AgScHfSe4 (space group Imma) by DFT-HSE06 -> net moment 0.0 μB/atom
AgIn2SbTe2 (space group I-4m2) by HSE06+D3 -> net moment 0.0 μB/atom
RaNbO3 (space group P6_3/mmc) by r²SCAN+rVV10 -> net moment 0.0 μB/atom
Ca6BiGe8O24 (space group C2) by DFT-HSE06 -> net moment 0.0 μB/atom
SnO(SO4) (space group Pnma) by DFT-HSE06 -> net moment 0.0 μB/atom
Ca3AlP3 (space group Pnma) by DFT-r2SCAN -> net moment 0.0 μB/atom
Ti2Si (space group I4/mcm) by DFT-PBEsol -> net moment 0.0 μB/atom
CaY2ThC5 (space group P2/m) by DFT-r2SCAN -> net moment 0.0 μB/atom
Ba4Sc7HfZr4AsS23 (space group P1) by r²SCAN+rVV10 -> net moment 0.0 μB/atom
RbW2O6 (space group Cmmm) by DFT-HSE06 -> net moment 0.0 μB/atom
BaAc7Sb5Te2Se (space group R3m) by r²SCAN+rVV10 -> net moment 0.0 μB/atom
Ag7Hg4AlSn3TcTe8Se8 (space group P1) by r²SCAN+rVV10 -> net moment 0.0 μB/atom
cubic antiperovskite Ca3SiO by r²SCAN+rVV10 -> net moment 0.0 μB/atom
Sb(SeO3)F3 (space group C2/m) by vdW-DF-cx -> net moment 0.0 μB/atom
KIr2O3(OH) (space group R-3m) by DFT-r2SCAN -> net moment 0.0 μB/atom
Mn9Fe11Ge12 (space group P-62m) by DFT-r2SCAN -> net moment 1.7 μB/atom